Relaxed structures from a DFT study of the reaction Rh(EtCp)(cod)* → Rh(EtCp)* + cod* on Rh(211) precovered with 7.9 O per nm²

They can include metastable forms and reference structures, such as a clean host or a free molecule. Learned potentials proposed many of the starting structures, and made any amorphous part.

A slab (O14Rh120), relaxed in rev-vdW-DF2 with the first 60 atoms held:
134
Lattice="13.4753 0 0 -2.6951 13.2031 0 0 0 30" pbc="T T F"
Rh 6.738 0 6
Rh -0.27 1.32 6
Rh 6.199 2.641 6
Rh -0.808 3.961 6
Rh 5.66 5.281 6
Rh -1.347 6.601 6
Rh 5.121 7.922 6
Rh -1.887 9.242 6
Rh 4.582 10.562 6
Rh -2.426 11.883 6
Rh 2.156 0.44 6.778
Rh 8.624 1.76 6.778
Rh 1.617 3.081 6.778
Rh 8.085 4.401 6.778
Rh 1.078 5.721 6.778
Rh 7.546 7.042 6.778
Rh 0.539 8.362 6.778
Rh 7.007 9.682 6.778
Rh 0 11.002 6.778
Rh 6.468 12.323 6.778
Rh 11.05 0.88 7.556
Rh 4.043 2.2 7.556
Rh 10.511 3.521 7.556
Rh 3.504 4.841 7.556
Rh 9.972 6.161 7.556
Rh 2.965 7.482 7.556
Rh 9.433 8.802 7.556
Rh 2.426 10.122 7.556
Rh 8.894 11.443 7.556
Rh 1.887 12.763 7.556
Rh 0 0 8.334
Rh 6.468 1.32 8.334
Rh -0.539 2.641 8.334
Rh 5.929 3.961 8.334
Rh -1.078 5.281 8.334
Rh 5.39 6.601 8.334
Rh -1.617 7.922 8.334
Rh 4.851 9.242 8.334
Rh -2.156 10.562 8.334
Rh 4.312 11.883 8.334
Rh 8.894 0.44 9.112
Rh 1.887 1.76 9.112
Rh 8.355 3.081 9.112
Rh 1.347 4.401 9.112
Rh 7.816 5.721 9.112
Rh 0.808 7.042 9.112
Rh 7.277 8.362 9.112
Rh 0.27 9.682 9.112
Rh 6.738 11.002 9.112
Rh -0.269 12.323 9.112
Rh 4.312 0.88 9.89
Rh 10.78 2.2 9.89
Rh 3.773 3.521 9.89
Rh 10.241 4.841 9.89
Rh 3.234 6.161 9.89
Rh 9.702 7.482 9.89
Rh 2.695 8.802 9.89
Rh 9.163 10.122 9.89
Rh 2.156 11.443 9.89
Rh 8.624 12.763 9.89
Rh 12.657 3.956 10.646
Rh 5.661 5.277 10.647
Rh 12.124 6.6 10.626
Rh 5.11 7.919 10.62
Rh 11.57 9.241 10.643
Rh 4.572 10.567 10.642
Rh 6.739 0.005 10.659
Rh 13.202 1.32 10.661
Rh 6.201 2.639 10.659
Rh 11.047 11.884 10.661
Rh 2.144 0.443 11.439
Rh 8.62 1.755 11.442
Rh 1.616 3.068 11.425
Rh 8.09 4.397 11.417
Rh 1.064 5.691 11.419
Rh 7.531 7.033 11.444
Rh 0.516 8.366 11.389
Rh 6.98 9.673 11.411
Rh -0.02 11.02 11.404
Rh 6.463 12.341 11.392
Rh 11.046 0.884 12.198
Rh 4.039 2.2 12.188
Rh 10.485 3.518 12.182
Rh 3.501 4.837 12.169
Rh 9.97 6.155 12.163
Rh 2.949 7.469 12.151
Rh 9.428 8.799 12.163
Rh 2.401 10.126 12.163
Rh 8.879 11.439 12.188
Rh 1.878 12.767 12.187
Rh 6.436 1.305 13.031
Rh 12.879 2.671 13.022
Rh 5.867 3.978 13.022
Rh 12.378 5.323 12.999
Rh 5.368 6.627 12.992
Rh 11.825 7.892 12.998
Rh 4.838 9.202 12.988
Rh 11.266 10.509 13.026
Rh 4.275 11.853 13.024
Rh 10.746 13.199 13.011
Rh 0.767 7.063 13.683
Rh 6.693 10.972 13.68
Rh 1.306 4.492 13.844
Rh 7.771 5.765 13.825
Rh 7.2 8.375 13.767
Rh 0.298 9.602 13.759
Rh 8.889 0.354 14.219
Rh 1.832 1.783 14.209
Rh 8.32 3.088 14.161
Rh -0.278 12.259 14.157
Rh 2.671 8.785 14.405
Rh 10.846 2.178 14.537
Rh 3.806 3.542 14.542
Rh 10.369 4.87 14.515
Rh 3.267 6.287 14.451
Rh 9.748 7.539 14.495
Rh 9.115 10.15 14.54
Rh 2.207 11.344 14.486
Rh 4.362 0.891 14.55
Rh 8.692 12.719 14.563
O 0.867 0.152 14.732
O 7.341 1.478 14.75
O 0.334 2.994 14.708
O 6.813 4.277 14.7
O -1.137 10.532 14.687
O 5.273 11.87 14.729
O 9.052 5.998 15.435
O 8.286 8.576 15.418
O 2.56 4.839 15.463
O 3.216 2.044 15.647
O 9.726 3.384 15.604
O 1.134 12.454 15.602
O 10.238 0.686 15.673
O 9.048 11.429 15.918
